amorphous indium gallium zinc oxide with an atomic ratio of In:Ga:Zn = 3:1:2, In atom (bonded to 5 O; 2.53 Å from the defect) at an O vacancy holding one H (charge +1; as H on metal; the missing O was bonded to 3 In and 1 Zn; nearest metals Zn at 1.8 Å, In at 2.1 Å, In at 2.5 Å, In at 2.6 Å and Zn at 3.6 Å) by LAK on r²SCAN geometries (remark: such values missed their lab check, which had only other elements; a learned potential made the glass) -> C_Q(¹¹⁵In) -160 MHz
amorphous indium gallium zinc oxide with an atomic ratio of In:Ga:Zn = 10:1:1, In atom (bonded to 6 O; 3.24 Å from the defect) at interstitial H (charge -1; as a hydroxyl; nearest metals In at 2.6 Å, Ga at 2.7 Å, In at 2.7 Å, In at 2.7 Å and In at 2.8 Å) by LAK on r²SCAN geometries (remark: such values missed their lab check, which had only other elements; a learned potential made the glass; it may ionize in a larger cell; metals trap two of the electrons, and in HSE06 such forms are almost never as stable as charge +1) -> C_Q(¹¹⁵In) 231 MHz
amorphous InGaZnO4, In atom (bonded to 6 O; 3.62 Å from the defect) at an O vacancy (charge +2; the missing O was bonded to 2 Ga and 1 Zn; nearest metals Ga at 2.3 Å, Zn at 2.4 Å, Ga at 2.4 Å, Ga at 3.1 Å and In at 3.5 Å) by DFT (r2SCAN) (remark: such values missed their lab check, which had only other elements; a learned potential made the glass) -> C_Q(¹¹⁵In) 182 MHz, quadrupolar asymmetry parameter ηQ 0.69
amorphous In-Ga-O with In:Ga = 3:1, In atom (bonded to 6 O; 3.47 Å from the defect) at interstitial H (charge -1; as H on metal; nearest metals Ga at 1.7 Å, In at 1.7 Å, Ga at 2.6 Å, In at 2.9 Å and In at 3.4 Å) by DFT (r2SCAN) (remark: such values missed their lab check, which had only other elements; a learned potential made the glass; usually not the lowest form at this charge; includes a lasting rearrangement of the glass; the sign means little, as η is near 1) -> C_Q(¹¹⁵In) 225 MHz, quadrupolar asymmetry parameter ηQ 0.98
amorphous indium gallium zinc oxide with an atomic ratio of In:Ga:Zn = 3:1:1, In atom (neighbours O at 2.10, 2.12, 2.13, 2.20 and 2.23 Å; nearest metal Zn at 2.87 Å; 2.47 Å from the defect) at interstitial H (charge +1; as a hydroxyl; nearest metals In at 2.5 Å, Zn at 2.6 Å, In at 2.8 Å, In at 2.8 Å and Zn at 2.8 Å) by DFT (r2SCAN) (remark: such values missed their lab check, which had only other elements; a learned potential made the glass; includes a lasting rearrangement of the glass) -> C_Q(¹¹⁵In) 314 MHz, quadrupolar asymmetry parameter ηQ 0.34
amorphous indium gallium zinc oxide with an atomic ratio of In:Ga:Zn = 2:1:1, In atom (bonded to 5 O at 2.08 to 2.20 Å), quenched structure 6, no defects by r²SCAN with semicore states (remark: such values missed their lab check, which had only other elements; a learned potential made the glass) -> C_Q(¹¹⁵In) 73 MHz
amorphous In2O3, In atom (bonded to 5 O at 2.05 to 2.23 Å), quenched structure 2, no defects by r²SCAN with semicore states (remark: such values missed their lab check, which had only other elements; a learned potential made the glass) -> C_Q(¹¹⁵In) -146 MHz
amorphous In-Ga-O with In:Ga = 1:2, In atom (bonded to 6 O; 3.76 Å from the defect) at interstitial H (charge -1; as H on metal; nearest metals Ga at 1.5 Å, Ga at 2.2 Å, Ga at 2.8 Å, Ga at 3.1 Å and Ga at 3.7 Å) by DFT (r2SCAN) (remark: such values missed their lab check, which had only other elements; a learned potential made the glass; usually not the lowest form at this charge; includes a lasting rearrangement of the glass) -> C_Q(¹¹⁵In) 144 MHz, quadrupolar asymmetry parameter ηQ 0.11
amorphous indium gallium zinc oxide with an atomic ratio of In:Ga:Zn = 3:2:1, In atom (bonded to 6 O at 2.13 to 2.25 Å), quenched structure 1, no defects by DFT (r2SCAN) (remark: such values missed their lab check, which had only other elements; a learned potential made the glass) -> C_Q(¹¹⁵In) 90 MHz, quadrupolar asymmetry parameter ηQ 0.40
amorphous In-Ga-Zn oxide (In:Ga:Zn = 4:2:3), In atom (neighbours O at 2.11, 2.11, 2.20, 2.21 and 2.53 Å; H at 1.79 Å; nearest metal Ga at 3.32 Å; 1.79 Å from the defect) at an O vacancy holding one H (charge -1; as H on metal; the missing O was bonded to 3 In; nearest metals In at 1.7 Å, In at 2.1 Å, In at 2.3 Å, Ga at 3.0 Å and Zn at 3.1 Å) by DFT (r2SCAN) (remark: such values missed their lab check, which had only other elements; a learned potential made the glass; it may ionize in a larger cell; metals trap two of the electrons, and in HSE06 such forms are almost never as stable as charge +1) -> C_Q(¹¹⁵In) 302 MHz, quadrupolar asymmetry parameter ηQ 0.71
amorphous In-Ga-Zn oxide (In:Ga:Zn = 1:2:1), In atom (bonded to 5 O; 2.77 Å from the defect) at interstitial H (charge +1; as a hydroxyl; nearest metals Zn at 2.4 Å, Ga at 2.4 Å, In at 2.4 Å, Ga at 2.8 Å and In at 2.8 Å) by LAK on r²SCAN geometries (remark: such values missed their lab check, which had only other elements; a learned potential made the glass) -> C_Q(¹¹⁵In) -164 MHz
amorphous indium gallium zinc oxide with an atomic ratio of In:Ga:Zn = 1:3:2, In atom (bonded to 6 O at 2.08 to 2.28 Å), quenched structure 3, no defects by LAK on r²SCAN geometries (remark: such values missed their lab check, which had only other elements; a learned potential made the glass; the sign means little, as η is near 1) -> C_Q(¹¹⁵In) -170 MHz
amorphous indium gallium zinc oxide with an atomic ratio of In:Ga:Zn = 2:1:2, In atom (bonded to 5 O; 3.50 Å from the defect) at an O vacancy holding one H (charge -1; as H on metal; the missing O was bonded to 2 In, 1 Ga and 1 Zn; nearest metals Zn at 1.9 Å, In at 2.0 Å, In at 2.5 Å, Ga at 2.6 Å and Zn at 3.2 Å) by DFT (r2SCAN) (remark: such values missed their lab check, which had only other elements; a learned potential made the glass; metals trap two of the electrons, and in HSE06 such forms are almost never as stable as charge +1) -> C_Q(¹¹⁵In) 259 MHz, quadrupolar asymmetry parameter ηQ 0.52
amorphous indium gallium zinc oxide with an atomic ratio of In:Ga:Zn = 5:1:3, In atom (bonded to 6 O; 2.72 Å from the defect) at interstitial H (charge -1; as a hydroxyl; nearest metals Zn at 2.4 Å, Zn at 2.4 Å, In at 2.7 Å, In at 2.7 Å and Ga at 2.7 Å) by DFT (r2SCAN) (remark: such values missed their lab check, which had only other elements; a learned potential made the glass; it may ionize in a larger cell; metals trap two of the electrons, and in HSE06 such forms are almost never as stable as charge +1) -> C_Q(¹¹⁵In) 140 MHz, quadrupolar asymmetry parameter ηQ 0.23
amorphous In-Zn-O with In:Zn = 5:1, In atom (bonded to 5 O; 3.62 Å from the defect) at an O vacancy (charge +2; the missing O was bonded to 4 In; nearest metals In at 2.1 Å, In at 2.2 Å, In at 2.4 Å, In at 2.8 Å and In at 3.6 Å) by DFT (r2SCAN) (remark: such values missed their lab check, which had only other elements; a learned potential made the glass) -> C_Q(¹¹⁵In) 169 MHz, quadrupolar asymmetry parameter ηQ 0.41
amorphous In-Zn-O with In:Zn = 1:1, In atom (bonded to 5 O; 3.63 Å from the defect) at an O vacancy holding one H (charge -1; as H on metal; the missing O was bonded to 4 In; nearest metals In at 1.9 Å, In at 2.1 Å, In at 2.3 Å, In at 2.6 Å and Zn at 3.1 Å) by HSE06 on r²SCAN geometries (remark: such values missed their lab check, which had only other elements; a learned potential made the glass; it may ionize in a larger cell; metals trap two of the electrons, and in HSE06 such forms are almost never as stable as charge +1) -> C_Q(¹¹⁵In) 201 MHz